Computed values

crystal  symmetry  system  functional  remark  result
a-GaZnO (Ga:Zn = 1:5)  -  random O atom, free of defects  LAK with a full core hole on r2SCAN geometries  such values missed their lab check; a learned potential made the glass  mean of 56 site-resolved O K-edge NEXAFS onsets (threshold of 0.25 Mb, spectra broadened by 1 eV and calibrated to the experimental peak of ZnO) 532.16 eV; lowest O K-edge XAS onset energy among 56 sites (at a cross section of 0.25 Mb, broadened by 1 eV, aligned to the experimental ZnO peak) 531.35 eV; highest O K-edge XAS onset energy among 56 sites (at a cross section of 0.25 Mb, broadened by 1 eV, aligned to the experimental ZnO peak) 532.87 eV; SD (1σ) of the O K-edge XANES onset energy over 56 sites 0.31 eV; mean O K-edge onset energy of the 3 sites coordinated by 2 Ga and 1 Zn (at a cross section of 0.25 Mb, 1 eV broadening, aligned to the experimental ZnO peak) 532.42 eV; mean O K-edge onset energy of the 6 sites coordinated by 1 Ga and 2 Zn (at a cross section of 0.25 Mb, 1 eV broadening, aligned to the experimental ZnO peak) 532.06 eV
clean monoclinic HfO2(001) surface  -  etch step SF6(g) → 2 F (each on 2 Hf) + SF4 (on 1 O), with the surface's O-Hf formed, and Hf-O parted (SF6 breaking its S-F bond), surface unit cell of 1.06 nm²  transition-state theory on rev-vdW-DF2//r2SCAN+rVV10  not checked against measurements; the surface is metastable, as it has a lower form  log10 of the reaction rate per free site (s⁻¹) from the gas at 1 Torr and 25 °C -6.9; log10 of the reaction rate per free site (s⁻¹) from the gas at 1 Torr and 250 °C -2.4; log10 of the reaction rate per free site (s⁻¹) from the gas at 1 Torr and 600 °C 0.2; log10 k (k in s⁻¹) at 25 °C, starting from the adsorbed state 0.5; log10 k (k in s⁻¹) at 250 °C, starting from the adsorbed state 6.2
a-InZnO (In:Zn = 5:1)  -  In atom (bonded to 6 O; 3.89 Å from the defect) at interstitial H (charge -1; as a hydroxyl; nearest metals In at 2.6 Å, In at 2.7 Å, In at 2.7 Å, In at 3.0 Å and In at 3.1 Å)  HSE06 on r2SCAN geometries  such values missed their lab check, which had only other elements; a learned potential made the glass; it may ionize in a larger cell; metals trap two of the electrons, and in HSE06 such forms are almost never as stable as charge +1; includes a lasting rearrangement of the glass  ¹¹⁵In C_Q 149 MHz
the reaction Al(N(CH3)2)3* → Al(N(CH3)2)2* + N(CH3)2* on Al-terminated θ-CuAl2(001) precovered with 15.9 Al per nm²  -  1.83 nm² cell  r2SCAN+rVV10//rev-vdW-DF2  the same calculation in rev-vdW-DF2 missed its lab check on clean surfaces' barriers; the surface itself rearranges  transition-state energy relative to the gas-phase reactant -2.22 eV; ΔE_TS relative to the clean surface (gas-phase reference for both) -0.39 eV
HCOOH* dissociation to COOH* and H* on the Rh(111) surface at a Cp precoverage of 1.9 nm⁻²  -  1.57 nm² surface supercell  rev-vdW-DF2  this method missed its lab check on clean surfaces' barriers  activation barrier for the back reaction starting from separately adsorbed products 1.14 eV
polar Pca2₁ phase of ZrO2 with 3.12 cat.% Be and compensating vacancies on 1.56% of O sites  -  (001)-oriented film at -2% epitaxial strain, biaxial, one Zr31BeO63 special quasirandom structure, uniform switching in which polar layers become spacers and vice versa  HSE06 on r2SCAN+rVV10 geometries  not checked against measurements  switching barrier E_b 22.4 meV per formula unit
a-MgAl2O4  -  one H2O molecule, site of lowest insertion energy in one supercell, nearest atom of the unperturbed glass 2.03 Å from its center, tightest contact H–O 1.47 Å, thermal motion neglected  r2SCAN+rVV10  a learned potential made the glass; bonds of the glass change; for the intact gas, which may also react with the glass  7th highest harmonic frequency from the guest-only partial Hessian 490 cm⁻¹; 8th highest harmonic frequency from the guest-only partial Hessian 400 cm⁻¹; 9th highest harmonic frequency from the guest-only partial Hessian 300 cm⁻¹
atomic I adsorbed on Ni/Si-terminated NiSi(111) precovered with 6.9 Cl per nm²  -  1.16 nm² cell  r2SCAN+rVV10//rev-vdW-DF2  the same calculation in rev-vdW-DF2 missed its lab check on clean surfaces  adsorption energy (negative values indicate binding) -2.22 eV; E_ads − E_ads(clean surface), positive if weaker 0.69 eV
CH3O on the (10-15) face of ruthenium precovered by N,N′-dimethylacetamidinate at 2.4 per nm²  -  1.69 nm² cell, Me-amd: N,N'-dimethylacetamidinate  RPBE//rev-vdW-DF2  the same calculation in rev-vdW-DF2 missed its lab check on clean surfaces  energy of formation from CH4(g), H2O(g) and H2(g) 2.11 eV
2H-AlN  -  O-for-N substitution paired with a Ti-for-Al substitution (O_N–Ti_Al), charge 0, spin 1, about Cs symmetry, nucleus: Ti with 3 N at 2.06 to 2.14 Å and 1 O at 2.16 Å, part of the defect and with the most spin  PBEsol on HSE06 geometries  not checked against measurements  e²qQ/h of ⁴⁷Ti -9.97 MHz
an extra F atom in amorphous W64B20N16  -  mean over cells, no tunneling  PBEsol + harmonic transition-state theory on rescaled r2SCAN geometries and vibrations  not checked against measurements; a site's energy may be too low, if the glass itself settled; a most stable site has a host atom moved to another place, and a lower one may have been missed; one hop may have a higher saddle; a cell of the glass isn't fully settled; the settled glass's own saddles weren't calculated, which makes the barrier unsure; an unconverged hop may be higher; leaves out a cell with no converged saddle; for H in metallic glasses such barriers are mostly above the measured ones; a learned potential made the glass; may be off by several orders of magnitude  diffusion coefficient at 25 °C as log₁₀(D/(m²/s)) -62.8; diffusion coefficient at 100 °C as log₁₀(D/(m²/s)) -51.5; diffusion coefficient at 400 °C as log₁₀(D/(m²/s)) -31.7
third transition state in the aqueous cleavage of the Si-N bond of SiF2-NH in the ring SiF2NH(SiH2NH)3 (a cluster model of silicon nitride) by HF2⁻  -  3 further explicit waters, etchant at 1 mol/L, associative path; at this point: Si-O forms  ωB97M-V/SMD//B3LYP-D4  -  Si–N(leaving group) Wiberg bond index 0.50; IAO partial charge of the central Si 1.92 e; leaving N atom charge (IAO) -0.95 e; Wiberg bond order of the Si–O bond being formed 0.11
dried amorphous SiO2, with strained, exposed Si and 1.4 free OH per nm²  -  surface Si atom (bonded to 4 O, and to N of the adsorbate; 1.4 Å below the adsorbate-free surface's top heavy atom) beside intact adsorbed Zr(NMe2)4, coverage 0.69 per nm²  r2SCAN on r2SCAN+rVV10 geometries  one small patch, and a learned potential made the glass; the surface is metastable, as it has a lower form  Bader charge on Si in the ground state 3.20 e; net Bader charge of the core-ionized silicon atom, core-hole charge included 3.23 e
a-InGaZnO4 model prepared by cooling at 3 K/ps  -  O atom (bonded to 1 In, 1 Ga and 2 Zn; 2.91 Å from the defect) at an O vacancy (charge +2; the missing O was bonded to 2 In and 1 Ga; nearest metals Ga at 2.3 Å, In at 2.5 Å, Zn at 2.6 Å, In at 2.9 Å and Zn at 3.2 Å)  DFT (r2SCAN)  such values missed their lab check; a learned potential made the glass; includes a lasting rearrangement of the glass  nuclear quadrupole coupling constant C_Q of ¹⁷O 4.47 MHz; asymmetry parameter η of the electric field gradient tensor 0.39
PtAl2  Fm-3m  F migration by the interstitial mechanism  r2SCAN+rVV10 on rescaled r2SCAN geometries  not checked against measurements; the lowest interstitial has a host atom off its site, which may take a high barrier to reach; in the undisturbed crystal it would dissolve less, bind to vacancies more strongly and perhaps move faster; an unconverged hop may be higher; reaching this path from the most stable site may cost more  activation barrier for 3D migration neglecting zero-point vibrational energy 0.85 eV; migration energy E_m for three-dimensional diffusion including r2SCAN ZPE 0.83 eV
Ir(111)/Pca2_1-Hf0.5Zr0.5O2(111)/Ir(111) junction in short circuit  -  6 cation planes thick, ordered alloy, fcc Ir strained to fit the film, abrupt single-domain model, polarization counted from cubic fluorite, with 1 O added for each outermost cation at its top interface, polarized away from the top interface, at the interface that the polarization points toward  r2SCAN+rVV10  not checked against measurements  O(film)–Ir(electrode) contacts per unit interface area 6.6 per nm²; length of the shortest contact between oxygen in the film and iridium in the electrode 2.03 angstrom; average O–Ir contact length (O in the film, Ir in the electrode) 2.08 angstrom; Zr(film)–Ir(electrode) contacts per unit interface area 15.5 per nm²; length of the shortest contact between zirconium in the film and iridium in the electrode 2.94 angstrom; average Zr–Ir contact length (Zr in the film, Ir in the electrode) 3.36 angstrom